At the GGA-PBEsol level, the band of the Hf-O stretch of OH bonded to Hf (mixed with the bend of OH bonded to Hf; the 2nd highest in wavenumber of 3 such; one mode per cell) at the reacting site before the step Hf-O-H* + AlMe3 → Hf-O-AlMe2* + CH4 (earlier: HfCl4 binds at O-H and loses Cl as HCl, then H2O replaces the grafted group's Cl with OH, releasing HCl (three times)) on (101) surface of α-cristobalite SiO₂ with 4.9 Q³ silanols/nm² (1.6 nm² cell) (remark: not checked against measurements; less sure, as it couples to atoms that were held; rough, from few k-points) shows an absolute IR intensity A per cell (E ∥ surface, both directions summed) of 86 km/mol.